compound; case; theory; remark; result
amorphous phase of In-Ga-Zn-O with 1:4:1 cation stoichiometry; "Zn atom (bonded to 5 O; 3.51 Å from the defect) at an O vacancy holding one H (charge -1; as H on metal; the missing O was bonded to 2 Ga and 1 Zn; nearest metals Ga at 1.5 Å, Ga at 1.5 Å, Zn at 2.1 Å, Zn at 3.5 Å and Zn at 3.6 Å)"; LAK on r²SCAN geometries; "such values missed their lab check; a learned potential made the glass; metals trap two of the electrons, and in HSE06 such forms are almost never as stable as charge +1"; ⁶⁷Zn quadrupolar coupling constant C_Q 22.7 MHz
indium zinc oxide (amorphous, 1 In per 5 Zn); Zn atom (bonded to 4 O at 1.94 to 2.15 Å), sample 5, generated by quenching, no defect introduced; r2SCAN; "such values missed their lab check; a learned potential made the glass"; "⁶⁷Zn quadrupolar coupling constant C_Q -25.8 MHz; electric field gradient asymmetry parameter 0.48"
low-density a-InGaZnO4 model with ρ = 5.24 g·cm⁻³; "Zn atom (bonded to 4 O; to 5 O without the defect; 2.55 Å from the defect) at an O vacancy with one H 4.2 Å away (charge -1; as H on metal; the missing O was bonded to 2 In and 1 Zn; the metals nearest to the vacant site are In at 1.6 Å, In at 1.8 Å, Zn at 2.2 Å, Zn at 2.6 Å and In at 3.4 Å)"; r2SCAN; "such values missed their lab check; a learned potential made the glass; metals trap two of the electrons, and in HSE06 such forms are almost never as stable as charge +1"; "⁶⁷Zn quadrupolar coupling constant C_Q -21.0 MHz; electric field gradient asymmetry parameter 0.39"
amorphous phase of In-Ga-Zn-O with 5:1:6 cation stoichiometry; "Zn atom (bonded to 4 O; 2.04 Å from the defect) at an O vacancy (charge 0; the missing O was bonded to 2 In and 2 Zn; nearest metals In at 1.8 Å, In at 1.9 Å, Zn at 2.0 Å, Zn at 2.6 Å and Ga at 3.7 Å)"; LAK on r²SCAN geometries; "such values missed their lab check; a learned potential made the glass"; ⁶⁷Zn quadrupolar coupling constant C_Q -24.0 MHz
gallium zinc oxide (amorphous, 1 Ga per 2 Zn); Zn atom (bonded to 4 O at 1.92 to 1.98 Å) (the higher in coupling of 2 such), sample 6, generated by quenching, no defect introduced; r2SCAN; "such values missed their lab check; a learned potential made the glass"; "⁶⁷Zn quadrupolar coupling constant C_Q 18.3 MHz; electric field gradient asymmetry parameter 0.29"
amorphous phase of In-Ga-Zn-O with 3:1:1 cation stoichiometry; Zn atom (bonded to 5 O at 1.94 to 2.15 Å), sample 8, generated by quenching, no defect introduced; r2SCAN; "such values missed their lab check; a learned potential made the glass"; "⁶⁷Zn quadrupolar coupling constant C_Q 16.8 MHz; electric field gradient asymmetry parameter 0.55"
amorphous In-Zn oxide (In:Zn = 1:1); "Zn atom (bonded to 4 O and 1 H; to 5 O without the defect; 2.10 Å from the defect) at an O vacancy holding one H (charge -1; as H on metal; the missing O was bonded to 1 In and 3 Zn; nearest metals Zn at 2.2 Å, Zn at 2.2 Å, Zn at 2.2 Å, In at 2.3 Å and Zn at 2.7 Å)"; r2SCAN; "such values missed their lab check; a learned potential made the glass; it may ionize in a larger cell; metals trap two of the electrons, and in HSE06 such forms are almost never as stable as charge +1; the sign means little, as η is near 1"; "⁶⁷Zn quadrupolar coupling constant C_Q -27.9 MHz; electric field gradient asymmetry parameter 0.93"
amorphous In-Ga-Zn oxide (In:Ga:Zn = 2:1:3); "Zn atom (bonded to 5 O; to 4 O without the defect; 2.41 Å from the defect) at interstitial H (charge +1; as a hydroxyl; nearest metals Ga at 2.2 Å, Zn at 2.4 Å, Zn at 2.6 Å, Ga at 2.9 Å and In at 2.9 Å)"; HSE06 on r²SCAN geometries; "such values missed their lab check; a learned potential made the glass"; ⁶⁷Zn quadrupolar coupling constant C_Q -29.3 MHz